- Ta4ZnAlN2 (P-6m2): HSEsol density of states within about 0.2 eV of the Fermi energy 0.300 states/eV per atom
- InRu3Sc4 (P4/mmm, No. 123): LDA density of states within about 0.2 eV of the Fermi energy 0.551 states/eV per atom
- MgSr3O (Pm-3m, No. 221): r2SCAN+D3(BJ) density of states within about 0.2 eV of the Fermi energy 0.700 states/eV per atom
- Ni5V (Cmmm, No. 65): WC density of states within about 0.2 eV of the Fermi energy 1.081 states/eV per atom
- beta-MoGe2 (I4/mmm), +3% shear strain between [001] and [100]: HSE12 density of states within about 0.2 eV of the Fermi energy 0.056 states/eV per atom, strain energy Es 7.708 meV per atom, shear stress 5.588 GPa
- YInO2 (P63/mmc, No. 194): SCAN density of states within about 0.2 eV of the Fermi energy 0.197 states/eV per atom
- Mo5Ti3 (P-4m2, No. 115): r2SCAN density of states within about 0.2 eV of the Fermi energy 1.138 states/eV per atom
- TiCoPtCu (F-43m): r2SCAN density of states within about 0.2 eV of the Fermi energy 0.388 states/eV per atom, Fermi velocity averaged over the Fermi surface 3.365 10⁵ m/s
- TiHfSi (P4/nmm, No. 129), +2.4% uniaxial strain along [110], other dimensions held: WC density of states within about 0.2 eV of the Fermi energy 0.837 states/eV per atom
- GaZn3Hf2 (Pmm2, No. 25): r2SCAN density of states within about 0.2 eV of the Fermi energy 0.406 states/eV per atom, direction-averaged Drude plasma frequency 4.006 eV, ρ × λ (directional average) 16.17 10⁻¹⁶ Ω m²
- Ga2InPSb2 (P3m1, No. 156), at 6 GPa: rMS-RPBEl density of states within about 0.2 eV of the Fermi energy 0.078 states/eV per atom
- TiPt2Al (Fm-3m), on the lattice of TiCu2Al: HSE06 density of states within about 0.2 eV of the Fermi energy 0.562 states/eV per atom, Fermi velocity averaged over the Fermi surface 5.413 10⁵ m/s
- Zn2RhBa (R-3m, No. 166): r2SCAN density of states within about 0.2 eV of the Fermi energy 0.478 states/eV per atom
- ReSrGe (P4/nmm, No. 129): AM05 density of states within about 0.2 eV of the Fermi energy 1.083 states/eV per atom
- AgNi4 (R-3m, No. 166): WC density of states within about 0.2 eV of the Fermi energy 1.476 states/eV per atom, near-EF spin polarization -75.79 %, largest single-site spin moment (m_max) 0.664 μB
- HfZrB2 (Amm2): PBEsol density of states within about 0.2 eV of the Fermi energy 0.669 states/eV per atom, Fermi velocity averaged over the Fermi surface 3.695 10⁵ m/s, Hill shear modulus 145.6 GPa, E_VRH 347.3 GPa, direction-averaged Drude plasma frequency 4.971 eV, ρ × λ (directional average) 9.268 10⁻¹⁶ Ω m²